initially bare NiO(100), after replacing 2.9 O per nm² by 2 Cl each, reaction O(surface) + Cl2(g) → 2 Cl(surface) + 1/2 O2(g), 1.38 nm² cell by HSE06//r2SCAN+rVV10 (remark: not checked against measurements; a rebuilt layer, which a real surface needn't reach) → cumulative average reaction energy up to this coverage, starting from zero -0.51 eV
Si(100)-(2×1) passivated with one H per dimer atom, in which 5.1 H/nm² have been swapped for I, reaction H(surface) + 1/2 I2(g) → I(surface) + 1/2 H2(g), 1.18 nm² surface cell by HSE06//r2SCAN+rVV10 (remark: r2SCAN+rVV10 missed its lab check on metals) → cumulative average reaction energy up to this coverage, starting from zero -0.70 eV